Simulation summary

formula	symmetry	case	method	remark	result
monoclinic HfO2	P2_1/c	oxygen–hafnium divacancy, O sublattice position coordinated by 3 Hf atoms, mean separation 2.08 Å, total spin magnetization 0 μB (charge state -2), 1 μB (charge state -3), metastable state of the -2 defect	r2SCAN + one-dimensional multiphonon theory with HSE06 coupling	such values missed their lab check badly, and real capture can be far faster	direct multiphonon capture cross-section at 300 K (electron capture at charge -2) 2.4e-20 cm²
atomic F adlayer on the Si/Ti-terminated Ti5Si3(0001) surface	-	10.4 F/nm²	r2SCAN+rVV10 on rescaled rev-vdW-DF2 geometries	the same calculation in rev-vdW-DF2 missed its lab check on pure metals; the slab may have a lower magnetic state; metastable, as a structure with one of the layer's atoms under the surface lies lower	mean adsorption energy per F atom (F taken from gaseous HF minus ½ H2, negative if exothermic) -1.55 eV
wurtzite ZnO	P63mc	Na on Zn's site next to Na on Zn's site, in its lowest form at each charge	HSE06 hybrid DFT	the pair may not be bound; not checked against measurements	change in formation energy at a hydrostatic volume change of -1.5% (charge -2, Fermi level at the valence band top) 138 meV; change in formation energy at a hydrostatic volume change of +1.5% (charge -2, Fermi level at the valence band top) -144 meV; change in formation energy at -2% biaxial strain in the (001) plane (charge -2, Fermi level at the valence band top) 198 meV; change in formation energy at +2% biaxial strain in the (001) plane (charge -2, Fermi level at the valence band top) -276 meV; change in formation energy at -1% strain under uniaxial stress along [100] in the most favourable orientation (charge -2, Fermi level at the valence band top) -4 meV; change in formation energy at +1% strain under uniaxial stress along [100] in the most favourable orientation (charge -2, Fermi level at the valence band top) -70 meV
amorphous In-Zn oxide (In:Zn = 1:1)	-	O atom (bonded to 2 In and 3 Zn; 3.18 Å from the defect) at an O vacancy with one H 2.2 Å away (charge -1; as H on metal; the missing O was bonded to 2 In and 1 Zn; the metals nearest to the vacant site are In at 1.6 Å, In at 1.8 Å, Zn at 2.3 Å, In at 3.2 Å and In at 3.3 Å)	r2SCAN meta-GGA	such values missed their lab check; a learned potential made the glass; the structure isn't a minimum in HSE06; it may ionize in a larger cell; metals trap two of the electrons, and in HSE06 such forms are almost never as stable as charge +1	quadrupole coupling C_Q of ¹⁷O -1.95 MHz; field-gradient asymmetry η 0.86
α-cristobalite SiO2(101) with 4.9 NH2 per 100 Å²	-	etch step (*O)3Si(OH) + H2O(g) → (*O)2Si(OH)2 + *OH (H2O breaking the Si-O back bond, with a neighbouring group of the surface as the proton's relay), 1.63 nm² surface cell	r2SCAN+rVV10	the surface is metastable, as it has a lower form	zero-point correction to the activation barrier (from the adsorbed state) -0.08 eV; zero-point correction to the transition-state energy (relative to the separated reactants) 0.03 eV; zero-point correction to the adsorption energy before reaction 0.12 eV; zero-point correction to the reaction energy (from the separated reactants to the product) 0.08 eV
BeO	P6_3mc	wurtzite, (0001)[2-1-10] shear, all other stress components relaxed	r2SCAN meta-GGA	-	lowest phonon frequency (over a small supercell's wavevectors without the translations, negative if imaginary, at 28% shear strain) 3.40 THz
(Sr, Sn)-codoped w-GaN with Sr on 16.7% and Sn on 16.7% of cation sites	-	stress-free, single Ga32Sr8Sn8N48 special quasirandom structure, lowest-barrier path found without constraints for polarization reversal in 48 formula units	DFT (PBEsol)	not checked against measurements	switching barrier 64.1 meV per formula unit
hydroxylated MgO(111), with 13.1 bridging OH per nm²	-	recoil ejection of OH from the surface, 0.91 nm² cell, 0 K, initial velocity along the outward normal given to the whole OH unit, which is anchored by 3 O-Mg bonds and whose O sits 0.96 Å below the top atom	r2SCAN molecular dynamics	not checked against measurements	outward kinetic energy left to the OH once it has escaped (estimated after a recoil of 7.394 eV) 0.61 eV; outward kinetic energy left to the OH once it has escaped (estimated after a recoil of 8.706 eV) 1.83 eV
an O vacancy near the interface of orthorhombic HfO2(100) on amorphous SiO2	-	4.6 Å into the amorphous SiO2 from interface 2, at a site bonded to 2 Si	HSE06 hybrid DFT	one site in one model	net spin moment (charge state 0) 0.00 μB; shortest distance across the vacancy, Si-Si (charge state 0) 2.45 Å
ZrSiO4	I4_1/amd	F at the O position complexed with Al at the Si position, charge 0, atom: Al with 3 O at 1.70 Å and 1 F at 1.76 Å, part of the defect	PBEsol ΔSCF on r2SCAN geometries	such values missed their lab check, which had only other elements	core-level Al 2p binding-energy shift (relative to Al on Si's site at charge -1) 1.07 eV
TaC	Fm-3m	interstitial In	optB86b-vdW on r2SCAN geometries	not checked against measurements; it pushes an atom of C off its site	solution energy (against bulk In) 12.56 eV
rhombohedral LaAlO3	R-3c	H at an interstitial site complexed with N at the O position, charge 0, C1 symmetry, local vibrational mode: the 2nd highest of 2, a bend or wag of H across its bond to N	HSE06 at r2SCAN's lattice	-	harmonic wavenumber 1036 cm-1
gaseous Si(nBu)F2	-	name: butyldifluorosilicon	binary-encounter-Bethe (BEB) theory on G0W0 levels//ωB97X-D3(BJ)	not checked against measurements	electron-impact ionization rate coefficient (Maxwellian electrons, kT = 2 eV) 2.6e-16 m³/s; electron-impact ionization rate coefficient (Maxwellian electrons, kT = 3 eV) 2.3e-15 m³/s; electron-impact ionization rate coefficient (Maxwellian electrons, kT = 5 eV) 1.7e-14 m³/s; electron-impact ionization rate coefficient (Maxwellian electrons, kT = 10 eV) 9.8e-14 m³/s
gas-phase dissociative ionization e⁻ + WCl5(SMe) → WCl5 + SMe⁺ (rearranged) + 2 e⁻	-	-	r2SCAN-D4//ωB97X-D3(BJ)	not checked against measurements	thermochemical threshold energy at 0 K 9.61 eV
a-Al2O3/(-201) β-Ga2O3 heterostructure	-	O atom (bonded to 3 Ga at 1.82 to 1.98 Å; 4.4 Å from the defect's centre; 5.9 Å into the β-Ga2O3 from the interface) at an O vacancy with added 2 H (charge +4; 2.5 Å into the β-Ga2O3 from the interface) in a stack	HSE06 ΔSCF	atoms' shifts narrowly missed their lab check; one small model of the interface; the glass has partly ordered; includes a wider rearrangement of the stack; atoms move off their sites; the passivant doesn't stay bonded at the defect	core-level O 1s binding-energy shift (relative to the same atom without the defect) 0.73 eV
AlH(CH3)Cl adsorbed on Al/Ru-terminated RuAl(110)	-	-	optB88-vdW//rev-vdW-DF2	the same calculation in rev-vdW-DF2 missed its lab check	adsorption energy (negative if bound) -2.82 eV; formation energy (against Al(s), CH4(g), HCl(g) and H2(g)) -3.06 eV